Calculated properties

Formula  Case  Theory  Remark  Lowest resonant phonon-scattering frequency (sharp or broad, from the scattering phase shifts) [THz]
rutile SnO<sub>2</sub>  nickel on the tin site, charge-neutral  HSE06 (partly with r²SCAN force constants) + T-matrix  not checked against measurements  4.5
β-SiC  antimony on the silicon site, in the q = +1 charge state  r²SCAN + T-matrix  not checked against measurements; the defect's scattering is probably a little low; a charged defect's resonance can depend on the cell's size  5.0